Hg₂Zn₂STe₃ (Cm, monoclinic); Stillinger-Weber (force field); Voigt–Reuss–Hill shear modulus 19.38 GPa; E_VRH 51.93 GPa; VRH Poisson's ratio 0.340; longitudinal sound speed in the polycrystalline material 3.416 km/s; transverse wave speed c_T in a polycrystalline solid 1.682 km/s; Θ_D (elastic) 183.7 K
Cd₃Zn₃S₂TeSe₃ (Pm, monoclinic); Stillinger-Weber (force field); Voigt–Reuss–Hill shear modulus 32.19 GPa; E_VRH 82.85 GPa; max. Γ phonon freq. (computed cell) 421.5 cm-1; ΔH_mix relative to Cd₃Zn₃S₂Se₄ (Pm) and Cd₃Zn₃S₂Te₄ (Pm) -11.01 meV atom⁻¹; VRH Poisson's ratio 0.287; longitudinal sound speed in the polycrystalline material 4.506 km/s
Cd5SSeTe3 (Cm); Stillinger-Weber (force field); Voigt–Reuss–Hill shear modulus 24.59 GPa; E_VRH 62.96 GPa; VRH Poisson's ratio 0.280; longitudinal sound speed in the polycrystalline material 3.754 km/s; transverse wave speed c_T in a polycrystalline solid 2.075 km/s; Θ_D (elastic) 219.8 K
In₆As₅Sb (P4̄m2, tetragonal); PET-OMat-S+D3(BJ) (machine-learned potential); Voigt–Reuss–Hill shear modulus 23.29 GPa; E_VRH 60.65 GPa; C11 87.52 GPa; C12 24.77 GPa; C13 41.34 GPa; C33 69.52 GPa